Simulation summary

BaMg5 in P6/mmm by r2SCAN, with faces that a learned potential relaxed and DFT didn't => 5 nm particle formation energy from slabs optimized with a machine learning potential rather than DFT 0.089 eV/atom